[RPBE ΔSCF on r2SCAN+rVV10 geometries] bare Mo(110), surface Mo atom (bonded to 10 Mo, and to 2 C and Hf of the adsorbate; 0.3 Å above the adsorbate-free surface's top heavy atom) beside intact adsorbed HfCp(NMe2)3, coverage 0.89 per nm² (remark: its lab check passed, but had no case like this; partly dissociated, with a bond stretched by over 18%): EB(Mo 3d5/2) (EF = 0, calibrated to one experimental line) = 228.01 eV, Mo 3d5/2 BE shift from the substrate signal = 0.11 eV